DFT results

Compound; Space group; Method; Remark; Result
In3AlSb4; R3m; LDA; doubtful: it includes the strain energy of another functional's geometry; ΔE_f -0.08 eV atom⁻¹
YN; P63/mmc, no. 194; PBEsol; doubtful; "average high-frequency dielectric constant 7.648; long-wavelength refractive index n_∞ averaged over polarisation directions 2.765"
CaIn2PbI6; R3, no. 146; LDA; -; V/N 40.8 A^3/atom
InGaSe2; P3m1; r²SCAN+D4; -; V/N 27.1 A^3/atom